First-principles data

−0.4% strained Zn(tetrazine)[Pt(CN)4] was studied in VASP (PBE-D3), where its Eb(SO2) equals 62.3 kJ/mol, its Eb(N2O) equals 32.0 kJ/mol, its volumetric mass density equals 1.89 g/cm^3 and its pore-limiting diameter (PLD) equals 4.2 Å.